DFT results

With r²SCAN+SOC, we obtain for Si$_{10}$GeCSn$_8$ (#1) an energy of mixing from Si5GeSn4 and Si5CSn4 in the Cm structure of 11.39 meV/atom.
Calculations on 1T-Sc$_2$CCl$_2$ (#164) with DFT-LDA yield a theoretical smallest direct gap of 0.940 eV.